First-principles data

Q: What does HSE06 give for chlorine incorporated in place of oxygen in a low-density amorphous InGaZnO<sub>4</sub> network (mass density 4.75 g/cm³) (averaged over sites) (remark: a learned potential made the glass; not checked against measurements; some of its traps are shallow in r2SCAN, and may ionise in a larger cell)?
A: The (+/-) level's depth below the conduction band minimum is -0.04 eV.

Task: estimate the r2SCAN result for (O<sub>2</sub>)_i in amorphous In–Ga–Zn–O (In:Ga:Zn = 3:1:1) (site: beside a void, form at q = 0: triplet O<sub>2</sub>, metal bonds: none on either O) (remark: a learned potential made the glass; not checked against measurements, and a related check on crystals missed; one site in one model).
Answer: (0/2-) level's depth below the conduction band minimum 0.17 eV, (0/-) level's depth below the conduction band minimum 0.39 eV and (-/2-) level's depth below the conduction band minimum -0.04 eV